Computed values

α-quartz GeO2 (P3121), F on O's site next to a vacancy of Ge by r2SCAN meta-GGA (remark: F_O–v_Ge can rearrange into a lower defect) → metastable (2-/1-) thermodynamic transition level above the valence band edge 3.48 eV
inverse trirutile Cr2WO6 (P42/mnm), (110) surface, ending in 3 O over Cr4W2O6 by r²SCAN+U → shift of the outer O atoms toward the vacuum, relative to the slab midplane -0.01 Å
(11-1)-oriented KDy(CO<sub>3</sub>)<sub>2</sub> surface (C2/c), terminated by O (out of CO<sub>2</sub>), with CO (out of CO<sub>2</sub>) and K beneath, from the bulk band edges by HSE06 hybrid DFT (remark: 4f levels left out) → electron affinity χ 1.48 eV
anatase titanium dioxide, migration of the germanium interstitial, charge state +4 by RPA+ on HSE06's orbitals (remark: this method missed its lab check) → barrier to long-range migration in 3D 1.39 eV
FeGa3 (P42/mnm), (100) surface, ending in 2 Ga over FeGa2, from the bulk band edges by HSE06 hybrid DFT → ionization potential 4.67 eV
PuTe<sub>3</sub> (Cmcm) by r²SCAN+rVV10 → net magnetic moment μ 1.21 Bohr magnetons per atom
ZnGa2SiAs4 (I-42m), Mg on Ga's site, in the growth that favours it most by r²SCAN with HSE06 band edges → formation energy E<sub>f</sub> of the defect with charge 0 for a Fermi level at the top of the valence band 1.04 eV, formation energy E<sub>f</sub> of the defect with charge -1 for a Fermi level at the top of the valence band 1.06 eV
(010)-oriented TiRuO<sub>4</sub> surface (Cmmm), O-terminated, with TiRuO<sub>2</sub> beneath by r2SCAN meta-GGA → shift of the outer O atoms toward the vacuum, relative to the slab midplane 0.03 Å
W<sub>3</sub>MoS<sub>8</sub> (P-6m2), sulfur vacancy (V<sub>S</sub>), 2h position, fractional coordinates 1/3, 2/3, 0.44 by r²SCAN+rVV10 with HSE06 band edges → no. of unpaired electrons for defect charge 0 0.00, no. of unpaired electrons for defect charge -1 1
(10-12)-oriented SrMg<sub>2</sub>As<sub>2</sub> surface (P-3m1), terminated by half a plane of Sr, with Mg beneath by r²SCAN+rVV10 → shift of the outer Sr atoms toward the vacuum, relative to the slab midplane -0.14 Å
CsTbZnSe<sub>3</sub> (Cmcm), zirconium-for-terbium substitution (Zr<sub>Tb</sub>) by r²SCAN+rVV10 with HSE06 band edges (remark: 4f levels left out) → (0/1+) thermodynamic transition level above the valence band edge 2.04 eV, (0/1+) thermodynamic transition level below the conduction band edge 0.95 eV, (1-/0) thermodynamic transition level above the valence band edge 2.81 eV, (1-/0) thermodynamic transition level below the conduction band edge 0.18 eV
gallium arsenide, oxygen-for-arsenic substitution complexed with a tin-for-gallium substitution (O<sub>As</sub>–Sn<sub>Ga</sub>) by HSE06 hybrid DFT → μ<sub>spin</sub>(q = +2) 0 Bohr magnetons, μ<sub>spin</sub>(q = 0) 0 Bohr magnetons
NbSbO<sub>4</sub> (Pna2<sub>1</sub>), nitrogen-for-oxygen substitution (N<sub>O</sub>), under growth conditions most conducive to the defect, on the 4a site at (0.15, 0.83, 0.84) by r²SCAN with HSE06 band edges (remark: further charges may be stable) → formation energy E<sub>f</sub> of the defect with charge -1 for a Fermi level at the top of the valence band 4.02 eV
W<sub>2</sub>O<sub>3</sub>(PO<sub>4</sub>)<sub>2</sub> (Pnma), oxygen vacancy (V<sub>O</sub>), Wyckoff 4c, x = 0.33, y = 0.25, z = 0.52 by r²SCAN with HSE06 band edges (remark: further charges may be stable) → (1+/2+) thermodynamic transition level above the valence band edge 3.11 eV, (1+/2+) thermodynamic transition level below the conduction band edge 0.85 eV
CuTi2O2(PO4)2 (P21/c), (100) surface, ending in half a plane of Cu over O, from the bulk band edges by HSE06 hybrid DFT → ionization potential 9.22 eV
LaZn<sub>3</sub>As<sub>3</sub> (Pnma), zinc on the arsenic site (Zn<sub>As</sub>), Wyckoff position 4c at (0.14, 0.25, 0.57), growth conditions giving the defect its lowest formation energy by r²SCAN with HSE06 band edges → formation energy for E<sub>F</sub> in the middle of the band gap 1.50 eV